Computed values

[r2SCAN molecular dynamics] hexagonal SiC (silicon carbide) (P6_3mc), primary Si recoil, 4H polytype, on one of the polytype's inequivalent sites, bonded to 4 C, 192-atom cell at 0 K, kicked along [-0.2 -0.8 1 0.35], 54° from pointing at a bonded neighbour, on a line that passes 0.7 Å from the Si atom 4.3 Å ahead (remark: not checked against measurements): threshold displacement energy (for any lasting damage) = 64.5 eV, threshold displacement energy (for a Frenkel pair, not necessarily of the struck atom) = 64.5 eV
[CCSD(T)//ωB97X-D3(BJ)] gas-phase dissociative electron attachment e⁻ + InMe3(PH3) → InMe2(PH3) + CH3⁻ (remark: not checked against measurements): thermochemical threshold energy at 0 K = 2.73 eV
[r2SCAN+rVV10] aluminum and niobium co-doped tetragonal-phase HfO2 (P42/nmc), at 6.25% and 6.25% of cation sites, respectively, clamped to the polar phase's (001) plane at +2% biaxial strain, in its own lowest orientation, one quasi-random Hf28Al2Nb2O64 cell (remark: not checked against measurements; the tetragonal cell is distorted, and is tetragonal only on average): mean optical permittivity = 4.64
[ωB97M-V/C-PCM//B3LYP-D4] the aqueous cleavage of the In-As bond of In(OH)2(H2O)-AsH2 (a cluster model of InAs) by acetic acid, 3 further explicit waters, etchant at 1 mol/L, a path on which the metal first binds the new group (remark: this method missed its lab check; the vibrations don't confirm a saddle; includes the metal's uptake of water; the metal may hold too few waters): Gibbs energy of the fourth transition state relative to the separated reactants (In-As breaks, 25 °C) = 14.6 kJ/mol
[r2SCAN+rVV10] bare NiAl (110) substrate, Al atom (bonded to 2 C and Cl, and to Ni of the surface) of intact adsorbed AlMe2Cl, coverage 1.08 per nm²: shortest bond length Al-C = 1.96 Å, longest bond length Al-C = 1.98 Å, bond length Al-Cl = 2.36 Å, bond length Al-Ni (to the surface) = 2.49 Å, height above the adsorbate-free surface's top heavy atom = 2.3 Å
[HSE06 (partly with r2SCAN force constants) + T-matrix and Boltzmann transport] cubic diamond (carbon), Y_{C}, charge -1, no free-carrier scattering, 1e20 defects/cm³ (remark: the same calculation in r2SCAN missed its lab check on dopants that give free carriers; from a small supercell, whose images affect the defect strongly): mean phonon-defect scattering rate from the mass change alone (4 THz) = 2.5 ns⁻¹, mean phonon-defect scattering rate from the mass change alone (6 THz) = 26 ns⁻¹, mean phonon-defect scattering rate from the mass change alone (8 THz) = 350 ns⁻¹, mean phonon-defect scattering rate from the mass change alone (12 THz) = 170 ns⁻¹, mean phonon-defect scattering rate from the mass change alone (16 THz) = 69 ns⁻¹, mean phonon-defect scattering rate from the mass change alone (24 THz) = 75 ns⁻¹
[HSE] α-quartz silica (P3_221), B_{Si}–C_{O} pair, charge 0, spin 1/2, about C1 symmetry, nucleus: B with 2 O at 1.35 to 1.36 Å and 1 C at 1.55 Å, part of the defect, 1.55 Å from the atom with the most spin (remark: in a test radical the isotropic part was over 25% off the all-electron value): isotropic ¹¹B hyperfine coupling a = -33.9 MHz, axial ¹¹B hyperfine coupling b (A∥ = a + 2b) = 1.87 MHz
[r2SCAN + T-matrix and Boltzmann transport] MgO (Fm-3m), As on Mg's site, charge +1, no free-carrier scattering, 1e20 defects/cm³ (remark: this method missed its lab check on dopants that give free carriers; the defect's scattering is probably a little low): lattice thermal conductivity at 300 K (free paths limited by boundaries to 20 nm) = 17.0 W/(m K), lattice thermal conductivity at 300 K (free paths limited by boundaries to 100 nm) = 26.4 W/(m K), lattice thermal conductivity at 300 K (free paths limited by boundaries to 1000 nm) = 35.2 W/(m K)
[PBEsol on rescaled r2SCAN geometries] Ta2N (P-31m), Cl trapped at a vacancy of Ta (remark: not checked against measurements; the lowest interstitial has a host atom off its site, which may take a high barrier to reach): log10 of the vacancies per host atom needed to trap half of the Cl (100 °C) = -62.0, log10 of the vacancies per host atom needed to trap half of the Cl (400 °C) = -34.7, log10 of the vacancies per host atom needed to trap half of the Cl (800 °C) = -22.1
[GGA-PBEsol] diamond cubic Si (Fd-3m), interstitial H, charge -1 (remark: from a small supercell, whose images affect the defect strongly): on-site force constant of H (softest direction) = 1.5 eV/Å², on-site force constant of H (intermediate direction) = 1.5 eV/Å², on-site force constant of H (stiffest direction) = 2.7 eV/Å²
[HSE] Ti3AlC/a-HfO2/Ti3AlC metal–insulator–metal (MIM) stack with (001) electrode faces, interface 1 (remark: one small model of the interface; run without spin; this method failed its lab check): electron barrier from the Fermi level to the oxide's CBM = 1.19 eV
[LAK on r2SCAN geometries] amorphous In-Ga-O with In:Ga = 1:2, O atom (bonded to 1 In and 2 Ga; 2.94 Å from the defect) at an O vacancy holding two H (charge +2; as one H on metal and a hydroxyl; the missing O was bonded to 1 In and 2 Ga; nearest metals Ga at 1.8 Å, In at 2.1 Å, Ga at 2.2 Å, In at 3.3 Å and Ga at 3.6 Å) (remark: such values missed their lab check; a learned potential made the glass; the structure isn't a minimum in HSE06): quadrupole coupling C_Q of ¹⁷O = 4.17 MHz